Computed values

compound, symmetry, case, method, remark, result
PtNiCo12Rh2, I4/mmm, -, N12, -, density of states within about 0.4 eV of the Fermi level 1.338 states/eV per atom; spin polarisation near the Fermi level -43.68 %; largest spin moment on one atom 1.592 μB
Mn5Si3-type Y5Si3, -, "As substitutional on Si, 1 in 12", v2-sregTM, -, density of states within about 0.4 eV of the Fermi level 0.639 states/eV per atom
Al5CoY, P4/mmm, "Cd substitutional on Al (12-fold site), 1 in 20", LDA, "doubtful: the k-mesh, or the interpolation on it, may be too coarse", density of states within about 0.4 eV of the Fermi level 0.303 states/eV per atom
MoAl5, C2/c, "Si substituting for Mo, 1 in 6", HSE12, -, density of states within about 0.4 eV of the Fermi level 0.257 states/eV per atom
TaB2, P-3m1, "Ga substitutional on Ta, 1 in 18", r2SCAN+rVV10, -, density of states within about 0.4 eV of the Fermi level 0.305 states/eV per atom
Al7AgCa2, P4mm, "Li substitutional on Ag, 1 in 4", LDA, -, density of states within about 0.4 eV of the Fermi level 0.270 states/eV per atom
CoHfGe, P4/nmm, "neutral Ge vacancy, 24-atom cell", r²SCAN, -, density of states within about 0.4 eV of the Fermi level 0.604 states/eV per atom
La8GeTe4S3, R-3m, "neutral La vacancy (next to 3 S and 3 Te), 32-atom cell", r2SCAN+D3(BJ), -, density of states within about 0.4 eV of the Fermi level 0.426 states/eV per atom